| Crystal | Symmetry | Case | Functional | Remark | Computed band gap Eg [eV] | measured |
|---|---|---|---|---|---|---|
| KLaPt2Sb2 | #25 | - | PBEsol | - | 0.0 | - |
| Na6LiAgS4 | C2/m | +2% biaxial strain in the (010) plane | PBE | - | 2.5 | - |
| Ni2Au2CdGe | #187 | - | PBE | - | 0.0 | - |
| Pb4SnSe5 | #139 | -1.6% strain applied along the [001] axis | PBE | doubtful: the gap is so narrow that the bands may be crossed or inverted | 0.1 | - |
| α-quartz germanium(IV) oxide | - | - | GW (G0W0@PBE) | - | 5.7 | band gap 6.6 eV (hexagonal, quartz type) |
| TiWS2Se2 | - | sheet | GFN1-xTB (tight binding) | doubtful: the cell isn't fully relaxed | 0.0 | - |
| SrPbTi2O6 | #25 | at the lattice parameters of BaPbTi2O6 | AM05+U | - | 2.3 | Pb0.5Sr0.5TiO3 (alloy): optical gap 3.55 eV (film) |
| ZnTlGaO4 | #160 | +2% strain along [11-20], no Poisson relaxation | HSE03 | - | 1.4 | - |
| Bi2FeAlO6 | #146 | -1% strain applied along the [0001] axis | PBEsol | not the ground state; doubtful | 0.7 | - |
| red copper oxide | #166 | - | HSE06 | - | 2.7 | Cu2O (Pn-3m): band gap 2.1 eV (direct) |
| Ga3PAs2 | Imm2 | -2.25% uniaxial strain along [001] | PW91 | - | 0.5 | - |
| TiWCo6 | #123 | +2.25% equibiaxial strain in (001), other strain components zero | PBE | - | 0.0 | - |
| LuF3 | P-3c1 | +3.6% uniaxial strain along [0001], other dimensions held | PBEsol | doubtful | 7.7 | - |
| CoNi2Si6 | #164 | +1.5% equibiaxial strain in (0001), other strain components zero | LDA | - | 0.0 | - |
| Cd2AsBr | P3m1 | - | r²SCAN | - | 0.0 | - |
| Ta5NbC6 | #12 | - | PBEsol | - | 0.0 | - |